| Crystal | Symmetry | Theory | Electron mass parallel to the c-axis [m_0] | Electron effective mass m_e* along the a direction [m_0] | Electron effective mass along the b axis [m_0] |
|---|---|---|---|---|---|
| rubidium copper oxide RbCuO2 | Cmcm, orthorhombic | r2SCAN | 0.69 | 7.8 | 8.2 |